First-principles data

Within DFT (LDA), rhombohedral Sn2AsS (R-3m, #166) (-3.6% [11-20] uniaxial strain) (remark: without LO-TO splitting) is found to have a top optical phonon of 167 cm⁻¹.
Within PET-OMat-S+D3(BJ) (machine-learned potential), LaAgCdSb2 (P3m1) (remark: without LO-TO splitting) is found to have a top optical phonon of 146 cm⁻¹.